Calculated properties

KRu(CO₃)₂ (space group R3̄) / r2SCAN / maximum atomic magnetic moment μ_max: 0.64 Bohr magnetons / spontaneous magnetization: 0.00 T / energetic preference for ferromagnetism over the lowest-lying alternative ordering: -7.3 meV per magnetic atom